At the ωB97M-V//r²SCAN+rVV10 level, the reaction O-H* + SiMe3(NMe2) + MeNH2 → O-SiMe3* + HNMe2 + MeNH2 (first ligand exchange) on hydroxylated α-cristobalite SiO2(101) with 4.9 single silanols per nm² (cell cross-section 1.63 nm² parallel to the surface) (remark: not checked against measurements) shows a co-adsorption energy of both molecules before reaction, negative if bound of -1.72 eV, a reaction energy from separated reactants to separated products of -0.87 eV, an E_rxn at the most stable site found (separated products vs. separated reactants) of -1.03 eV, a pre-desorption reaction energy, from separated reactants to adsorbed products of -1.51 eV and an overall ΔE for desorbing the two volatile by-products of 0.64 eV.